{"formula": "AlN(0001) with its top Al layer fully capped by OH and H2O in a 3:1 ratio", "case": "O atom (in C2H3O2; bonded to C; accepting 2 H bonds from O) of reacted acetic acid (split into C2H3O2 (on Al) and H (on O)), coverage 1.00 per nm²", "xc": "r²SCAN+rVV10", "remark": "the slab has an unscreened polarization field; the surface is metastable, as it has a lower form; other products may be lower", "internuclear distance of the oxygen-carbon bond [Å]": 1.24, "shortest H···acceptor distance among hydrogen bonds accepted from O [Å]": 1.50, "height above the topmost non-hydrogen atom of the adsorbate-free surface [Å]": 1.6}
{"formula": "adsorbate-free amorphous Al2O3", "case": "etch step *OH + *OH → *O + H2O(g) (H2O forming from OH and a neighbouring OH; once the site has reacted with 2 HCl), at a site with one O that starts bonded to H at 0.97, Al at 1.85, Al at 1.88 and Al at 2.40 Å, whose 0.97 Å bond breaks, 1.11 nm² cell", "xc": "r²SCAN+rVV10", "remark": "one patch of a glass that a learned potential made; charges from the smooth valence density", "transition-state Bader charge q of the reacting hydrogen atom [e]": 0.70}